Calculations on the manganese iron germanide Mn3FeGe3 [Cmc2_1, orthorhombic] with DFT-r2SCAN yield a volume of 15.0 Å³/atom. With r2SCAN+U, we obtain for the lithium vanadium fluoride LiV2F6 [P321, trigonal] a bulk modulus of 78 GPa. Calculations on Sc3NbFe4Co2Be2 [Cm, monoclinic] with BEEF-vdW yield a largest atomic moment of 1.88 μB, a magnetisation of 0.00 T, a size of the spin polarisation at Fermi level of 10 % and a lead of parallel spins over the best other order of -8 meV per magnetic atom. With G0W0 with the Bethe-Salpeter equation (from r2SCAN), we obtain for Ba2Si(BF4)2F6 [R3, rhombohedral] a calculated optical gap by G0W0 and the Bethe-Salpeter equation of 11.02 eV, an energy of the lowest direct exciton by G0W0 and the Bethe-Salpeter equation of 11.04 eV and a calculated binding energy of the exciton that the optical gap counts of 1.65 eV. With DFT-HSE06, we obtain for MnAl2BO6 [Pnma, orthorhombic] a largest atomic moment of 3.24 μB, a magnetisation of 0.00 T and a lead of parallel spins over the best other order of -2 meV per magnetic atom. Calculations on In2GeTe4 [P2_1, monoclinic] with r2SCAN+rVV10 yield a density of 5.91 g/cm³, an energy above competing phases of 31 meV/atom, a cohesive energy of 3.06 eV/atom and a states at Fermi level of 0.07 per eV per atom. With r2SCAN+rVV10, we obtain for Mn2GeTaSe6 [P-1, triclinic] a formation energy of -0.71 eV/atom. With r2SCAN+rVV10, we obtain for AuZn2Bi [Cm] a formation energy of -0.13 eV/atom. With DFT-r2SCAN, we obtain for the iron osmium oxide FeOsO4 [P2/c, monoclinic] a bulk modulus of 177 GPa. Calculations on the calcium chromium oxide Ca3CrO4 [Pmmm, orthorhombic] with DFT-r2SCAN yield a density of 3.74 g/cm³, an energy above competing phases of 81 meV/atom and a cohesive energy of 5.50 eV/atom. With r2SCAN+rVV10, we obtain for the (112) surface plane of chromium nitride Cr3N2 [I4/mmm, tetragonal] a work function of 3.99 eV. Calculations on the tantalum tungsten germanide TaW2Ge [C2/m, monoclinic] with DFT-r2SCAN yield a density of 15.94 g/cm³, an energy above competing phases of 89 meV/atom, a cohesive energy of 7.02 eV/atom and a states at Fermi level of 0.32 per eV per atom. Calculations on the rhodium vanadium sulfide RhVS4 [Pnma, orthorhombic] with r2SCAN+rVV10 yield a density of 4.61 g/cm³ and a cohesive energy of 4.61 eV/atom. With r2SCAN+rVV10, we obtain for Ti2VSiP5 [P21/m] a magnetic moment of 0.00 μB/atom. With r2SCAN+rVV10, we obtain for the zirconium tin sulfide ZrSnS4 [Pmn2_1, orthorhombic] a volume of 23.7 Å³/atom. With DFT-r2SCAN, we obtain for intermetallic Ir2Au3 [I4/mmm, tetragonal] a density of 20.03 g/cm³, an energy above competing phases of 437 meV/atom, a cohesive energy of 4.47 eV/atom and a states at Fermi level of 0.69 per eV per atom. With DFT-r2SCAN, we obtain for the beryllium iron sulfide BeFeS2 [R3m, rhombohedral] (remark: the magnetic order is undecided) a magnetic moment of 0.00 μB/atom. Calculations on XA-type Ti2FeAl with DFT-r2SCAN yield a calculated band gap of 0.00 eV. Calculations on ZrPS4Cl [P-1, triclinic] with r2SCAN+rVV10 yield a bulk modulus of 17 GPa. With DFT-HSE06, we obtain for cotunnite-type TiO2 [Pnma] a calculated least direct gap of 3.41 eV. Experimentally, TiO2 (anatase, I41/amd) has a smallest direct gap of 3.5 eV. Calculations on In2SiO3 [Pnma, orthorhombic] with DFT-r2SCAN yield a volume of 19.0 Å³/atom. With DFT-r2SCAN, we obtain for intermetallic Nb2PdSn2 [Pnma, orthorhombic] (remark: the magnetic order is undecided) a magnetic moment of 0.10 μB/atom. With DFT-r2SCAN, we obtain for the silver gallium iodide Ag3GaI4 [Cmcm, orthorhombic] a calculated least direct gap of 0.49 eV. Calculations on SrNiC [P42/mmc] with DFT-r2SCAN yield a calculated band gap of 0.00 eV.